Within DFT (PBEsol), Si5GeN8 in Pm is found to have a mean atomic volume of 10.9 Å3/atom.
A sheet of ordered InSe0.5S0.5 was studied in DFT (PBEsol) (remark: doubtful), where its E_vac − E_VBM equals 6.29 eV.